First-principles data

We ran r²SCAN on cubic perovskite AgMgF3 (space group Pm-3m) and found that its mass density is 5.25 g/cc, its decomposition energy ΔE_d (compound minus competing phases) is 15 meV/atom and its cohesive energy of the solid is 4.20 eV/atom.
When YCo₄Ga (space group P6̄m2, No. 187) is calculated with r²SCAN, the mass density is 7.68 g/cc, the cohesive energy of the solid is 4.49 eV/atom and the DOS at E_F is 0.674 per eV per atom.